Calculated properties

- Ir(111) with a quarter monolayer of O adsorbed at fcc hollows in a (2×2) pattern, surface Ir atom (bonded to H and 9 Ir; 1.2 Å below the adsorbate-free surface's top heavy atom; one of 3 alike) beside intact adsorbed AlEt3, coverage 0.98 per nm²: r2SCAN on r2SCAN+rVV10 geometries (remark: at best metastable, as a reacted form is lower) net Bader charge of the iridium atom in the ground state -0.02 e, q_Bader(Ir) with the core hole (hole charge included) -0.18 e